{"formula": "monoclinic β polymorph of Ga2O3 (C2/m) with Ga-site Si doping (site fraction 4.17%, dopant density 1.6×10²¹/cm³)", "case": "periodic array of neutral dopants, site beside 4 O, at the undoped r2SCAN lattice, site symmetry m, no spin-orbit coupling", "xc": "LAK on r2SCAN geometries", "remark": "the same calculation in HSE06 missed its lab check", "Burstein–Moss shift of the undoped host at the same electron concentration in the rigid-band approximation [eV]": 1.350, "Drude effective mass of the dopant-free host with as many conduction electrons, modelled with rigid bands [m0]": 0.483, "unscreened free-carrier plasma energy from rigid filling of the undoped host's conduction bands to the same electron concentration [eV]": 2.13}
{"formula": "reaction of HF with Si(OSiH3)F2–OSiH3 (model compound for SiO2) that cleaves the Si–O linkage in aqueous solution", "case": "1 further explicit water, etchant at 1 mol/L, associative path", "xc": "PBE0-D3(BJ)/SMD//B3LYP-D4", "remark": "this method missed its lab check", "Δ‡G at 25 °C (greatest increase from the reactants or any preceding local minimum) [kJ mol⁻¹]": 54.7, "log10 of the Eyring rate constant per bond (s⁻¹) at 25 °C and 1 M etchant": 3.2}
{"formula": "a-SiO2 (4.1 OH/nm²)", "case": "bis(ethylcyclopentadienyl)ruthenium adsorbed on a full inhibitor layer of butanoic acid (bound by nPrCOOH + OH* → C4H7O2* + H2O; 3.4 per nm²), 1.45 nm² cell", "xc": "r2SCAN+rVV10", "remark": "not checked against measurements; one patch of a glass that a learned potential made; the slab has a lower form", "adsorption energy for molecular (undissociated) adsorption, negative if favourable [eV]": -0.85}
{"formula": "SiH2 on hydroxylated α-Al2O3(0001) with 15.3 bridging OH per nm²", "case": "coverage 0.73 per nm², intact", "xc": "r2SCAN+rVV10", "surface deformation energy [eV]": 0.44, "molecular deformation energy on adsorption [eV]": 0.01, "interaction energy between the deformed adsorbate and the deformed surface [eV]": -2.44, "ΔEc,nl on adsorption (nonlocal dispersion term) [eV]": -0.20, "ΔE_ZPE on adsorption [eV]": 0.14, "highest harmonic vibrational frequency of the adsorbate [cm-1]": 1995}
{"formula": "Ta2N", "sg": "P-31m, #162", "case": "Ti impurity, rich limits set by the pure elements or spontaneous vacancies, ignoring other compounds", "xc": "PBEsol on r2SCAN geometries", "remark": "not checked against measurements; a lower, disordered structure isn't counted; this route is in doubt", "equilibrium activation energy for diffusion by the interstitial mechanism, relative to its most stable site (Ta-rich limit) [eV]": 8.67, "equilibrium activation energy for diffusion by the interstitial mechanism, relative to its most stable site (N-rich limit) [eV]": 10.25}
{"formula": "cleavage of the RhBr2–Br bond in gas-phase RhBr3", "xc": "PBE0-D3(BJ)//ωB97X-D3(BJ)", "remark": "not checked against measurements; a ground state's spin is unsure", "BDE(0 K) [eV]": 1.72}
{"formula": "amorphous InGaZnO_x (In/Ga/Zn molar ratio 1/3/2)", "case": "Ga atom (bonded to 4 O; 2.38 Å from the defect) at interstitial H (charge +1; as a hydroxyl; nearest metals Zn at 2.2 Å, Zn at 2.4 Å, Ga at 2.4 Å, Zn at 2.5 Å and Zn at 2.5 Å)", "xc": "HSE06 on r2SCAN geometries", "remark": "such values missed their lab check; a learned potential made the glass", "quadrupole interaction constant C_Q of the ⁷¹Ga nucleus [MHz]": 22.5}
{"formula": "Si", "sg": "Fd-3m", "case": "in shear on (001) along [100], other stresses relaxed", "xc": "HSE06 on r2SCAN geometries", "remark": "past the first instability in r2SCAN; on a coarse k-mesh that may miss the band edges", "Eg at the highest stress reached with r2SCAN [eV]": 0.00}
{"formula": "gaseous WF5Cl", "case": "name: chloropentafluorotungsten", "xc": "B2GP-PLYP-D3(BJ)//ωB97X-D3(BJ)", "remark": "not checked against measurements", "vertical ionization energy [eV]": 12.85, "adiabatic ionisation potential (AIP) [eV]": 11.60, "vertical first electron affinity [eV]": 2.92, "adiabatic electron affinity (AEA) [eV]": 3.34, "vertical photodetachment energy of the anion [eV]": 3.71}
{"formula": "Os", "sg": "P6_3/mmc, #194", "case": "H_i diffusion, no tunneling, in the slowest direction, within the (001) plane", "xc": "r2SCAN + harmonic transition-state theory", "remark": "this method missed its lab check on activation energies", "log10 of the diffusion coefficient in m²/s at 100 °C": -17.0, "log10 of the diffusion coefficient in m²/s at 400 °C": -12.1, "log10 of the diffusion coefficient in m²/s at 800 °C": -9.9, "apparent activation energy of the diffusion coefficient at 400 °C [eV]": 0.80, "common logarithm of the diffusion frequency factor D₀ in m²/s at 400 °C": -6.1}
{"formula": "V3GeN", "sg": "Cmcm", "case": "r2SCAN structure, axes a < c < b", "xc": "PBEsol", "remark": "a lower, magnetic state may exist", "ballistic conductance per unit area across the (111) plane [×10¹⁵ S/m²]": 0.662}
{"formula": "SiH3SiH/HfSi(210) adsorption system (Si-terminated surface, crystal axes chosen so that b < c < a)", "xc": "rev-vdW-DF2", "remark": "an adsorbate has partly split", "nearest-neighbour distance from adsorbate Si to surface Si [Å]": 2.40, "minimum adsorbate–surface Si–Hf distance [Å]": 2.65, "minimum adsorbate–surface H–Hf distance [Å]": 2.00, "largest Si-H bond length inside the adsorbate [Å]": 1.65, "Si–Si bond length in the adsorbate [Å]": 2.71}
{"formula": "dissociation of SiCl(NH2)⁺ into SiCl and NH2⁺ in the gas phase", "xc": "ωB97M-V//ωB97X-D3(BJ)", "remark": "not checked against measurements", "dissociation energy at 0 K [eV]": 6.67}
{"formula": "the reaction SiClF3* → SiF3* + Cl* on Si-terminated NiSi2(111)", "xc": "RPBE//rev-vdW-DF2", "remark": "the reactant is unbound in this method, so this means little", "activation barrier relative to the adsorbed reactant [eV]": 1.01}
{"formula": "gas-phase diatomic LaF dissociating to La + F", "xc": "ωB97M-V//ωB97X-D3(BJ)", "remark": "not checked against measurements; includes a large, rough spin-orbit shift; spin-contaminated; an atom's spin-orbit lowering may be too small", "BDE(0 K) [eV]": 6.66}
{"formula": "gas-phase reaction W(NEt2)6 → W(NEt2)5 + NEt2", "xc": "a collision-limit estimate on ωB97M-V//PBE0-D3(BJ)", "remark": "not checked against measurements", "log10 of an upper bound on the high-pressure rate constant in s⁻¹ at 200 °C": 5.8, "log10 of an upper bound on the high-pressure rate constant in s⁻¹ at 300 °C": 8.7, "log10 of an upper bound on the high-pressure rate constant in s⁻¹ at 400 °C": 10.7}